First-principles data

r²SCAN predicts that a neutral P-on-Ru antisite in CeRu4P12 (Im-3) (34-atom cell, from the pure elements) has a ΔE_f of 3.65 eV.
rMS-RPBEl gives a neutral vacant strontium site (Va_Sr) in SrNiSi (P4/nmm, tetragonal) (24-atom cell, from the pure elements) (remark: doubtful: it includes the strain energy of another functional's geometry) a ΔE_f of 2.41 eV.
HSE06+D3(BJ) predicts that a neutral Zn vacancy in MgSn2ZnO4 (Pm) (32-atom cell, from the pure elements) (remark: doubtful: it includes the strain energy of another functional's geometry) has a ΔE_f of 2.40 eV.
r²SCAN+D3(BJ) predicts that a neutral vacant gallium site (Va_Ga) (site 2 of 6) in Ga8N7P (Cm, monoclinic) (32-atom cell, from the pure elements) has a ΔE_f of 4.21 eV.
r²SCAN+D3(BJ) gives neutral antisite gallium on the indium sublattice (Ga_In) (site 3 of 3) in In3Ga5Se6S2 (P3m1, trigonal) (48-atom cell, from the pure elements) a ΔE_f of -0.21 eV.
MACE-MPA-0 (machine-learned potential) predicts that neutral antisite nickel on the magnesium sublattice (Ni_Mg) in MgNiSi (P4/nmm, tetragonal) (48-atom cell, from the pure elements) has a ΔE_f of 0.48 eV.
N12 gives neutral antisite indium on the yttrium sublattice (In_Y) in YCuIn5 (P4/mmm, tetragonal) (28-atom cell, from the pure elements) (remark: doubtful: it includes the strain energy of another functional's geometry) a ΔE_f of 2.20 eV.
BEEF-vdW predicts that a neutral Pt vacancy (next to 8 Ni and 4 Pt) in NiPt (C2/m) (32-atom cell, Ni-rich) (remark: doubtful: it includes the strain energy of another functional's geometry) has a ΔE_f of 1.15 eV.
r²SCAN gives neutral interstitial carbon (C_i) in MgNi (P6_3/mmc, hexagonal) (36-atom cell, Ni-rich) a ΔE_f of 0.71 eV.
PET-OMAD-S (machine-learned potential) gives a neutral vacant antimony site (Va_Sb) (site 3 of 6) in Sb6Se2Te7 (Cm, monoclinic) (45-atom cell, from the pure elements) (remark: doubtful: it includes the strain energy of another functional's geometry) a ΔE_f of 1.40 eV.
AM05 predicts that a neutral hafnium self-interstitial (Hf_i) in Hf2Ta2C3 (R3m, rhombohedral) (28-atom cell, from the pure elements) (remark: doubtful: it includes the strain energy of another functional's geometry) has a ΔE_f of 7.38 eV.
GGA-PBEsol predicts that a neutral vacant sulfur site (Va_S) in Y2SSe2 (Cmcm, orthorhombic) (30-atom cell, from the pure elements) has a ΔE_f of 4.10 eV.
r²SCAN gives a neutral Ti-on-Hf antisite (next to 6 N) in Hf3Ti2C2N3 (R-3m) (40-atom cell, from the pure elements) a ΔE_f of 0.01 eV.
r²SCAN predicts that a neutral tin self-interstitial (Sn_i) in Sn4Bi2P (R-3m, rhombohedral) (28-atom cell, from the pure elements) (remark: doubtful) has a ΔE_f of 1.20 eV.
SevenNet-0 (machine-learned potential) predicts that a neutral vacant titanium site (Va_Ti) in TiNbMo6 (P4/mmm, tetragonal) (32-atom cell, from the pure elements) has a ΔE_f of 3.14 eV.
vdW-DF-C09 gives a neutral iodine self-interstitial (I_i) in SrHOI (P6_3mc, hexagonal) (32-atom cell, from the pure elements) (remark: doubtful: it includes the strain energy of another functional's geometry) a ΔE_f of 1.15 eV.